{"formula": "SnWO4", "sg": "Pnna", "case": "P interstitial (P_i)", "xc": "the study of a defect (r²SCAN, against HSE06's band edges)", "energy of formation of the defect with the Fermi energy at the gap centre, in the growth limit that favours it [eV]": 1.38, "ΔEf of the interstitial (EF at mid-gap, μ of the pure element) [eV]": -0.36}
{"formula": "Ca3Si2P4", "sg": "P21/c", "case": "Ge substituting for P (GeP)", "xc": "the study of a defect (r²SCAN, against HSE06's band edges)", "energy of formation of the defect with the Fermi energy at the gap centre, in the growth limit that favours it [eV]": 0.67}
{"formula": "SrCa3O4", "sg": "Pm-3m", "case": "interstitial Cu", "xc": "the study of a defect (r²SCAN, against HSE06's band edges, with one trapped carrier's self-interaction removed)", "energy of formation of the defect with the Fermi energy at the gap centre, in the growth limit that favours it [eV]": 4.05, "formation energy of interstitial Cu at mid-gap, referenced to elemental Cu [eV]": 4.05}
{"formula": "As2Te2Se", "sg": "R-3m", "case": "Ni substituting for As (NiAs)", "xc": "the study of a defect (r²SCAN+rVV10, against HSE06's band edges)", "energy of formation of the defect with the Fermi energy at the gap centre, in the growth limit that favours it [eV]": 0.53}